DFT results

| Compound | Space group | Case | Theory | Remark | Result |
|---|---|---|---|---|---|
| BeCd<sub>3</sub>Te<sub>4</sub> | P3m1 | - | DFT-PBEsol | - | E<sub>form</sub> -0.30 eV atom⁻¹ |
| TiMoS2Te2 | P3m1 | - | r2SCAN+D3(BJ) | doubtful: the gap is so narrow that the bands may be crossed or inverted | calculated band gap 0.03 eV |
| Sn<sub>2</sub>GeS<sub>5</sub>Se | P3m1 | - | DFT-r2SCAN | doubtful: it includes the strain energy of another functional's geometry | E<sub>form</sub> -0.38 eV atom⁻¹ |
| CdHgS2 | Pmn21 | - | PET-OMat-S (machine-learned potential) | - | mean atomic volume 26.6 Å³/atom |
| MgLaCu<sub>2</sub>Ge<sub>2</sub> | P-3m1 | with the lattice vectors of MgLaPd<sub>2</sub>Ge<sub>2</sub> | DFT-r2SCAN | - | bulk resistivity at room temperature 27.4 uOhm cm |
| Sr2Au2ZnSi5 | Amm2 | - | HSE12+SOC | - | N(E) within ~0.4 eV of E<sub>F</sub> 0.285 states/eV per atom |
| ordered Ga<sub>0.25</sub>Al<sub>0.75</sub>As<sub>0.25</sub>Sb<sub>0.75</sub> | P3m1 | +2.4% uniaxial strain parallel to [0001] | DFT-r2SCAN | - | average strain perpendicular to the loading direction -0.423 % |
| MoTaV<sub>2</sub>Ge<sub>2</sub> | P4mm | - | PET-OMAD-S (machine-learned potential) | - | lowest zone-center optical phonon frequency (negative if imaginary) 88.54 cm^-1 |